First-principles data

compound & space group & case & method & D(E) averaged from about 0.4 eV below to about 0.4 eV above EF [states/eV per atom] \\
\hline
Zr2Nb5C3 & R-3m & neutral Nb vacancy (site 2 of 3), 40-atom cell & PBEsol & 0.745 \\
La₂PdGe₂ & C2/m & neutral palladium on the lanthanum site (8-fold site), 30-site supercell & rev-vdW-DF2 & 0.599 \\